Calculated properties

Within r2SCAN meta-GGA, copper (space group Fm-3m) (in shear on (110) along [001], other stresses relaxed) (remark: past the first instability in r2SCAN) is found to have a lowest phonon frequency (over a small supercell's wavevectors without the translations, negative if imaginary, at 21% shear strain) of -1.04 THz and a lowest phonon frequency (over a small supercell's wavevectors without the translations, negative if imaginary, at 24.5% shear strain) of -1.81 THz.

The point defect Sr_Ga in wurtzite gallium mononitride was studied in DD-RSH-CAM, where its distance from the Sr atom to its nearest neighbour, N (charge +1) equals 2.27 Å, its displacement of the Sr atom from the lattice site (charge +1) equals 0.18 Å, its distance from the Sr atom to its nearest neighbour, N (charge 0) equals 2.27 Å, its displacement of the Sr atom from the lattice site (charge 0) equals 0.20 Å, its distance from the Sr atom to its nearest neighbour, N (charge -1) equals 2.28 Å and its displacement of the Sr atom from the lattice site (charge -1) equals 0.04 Å.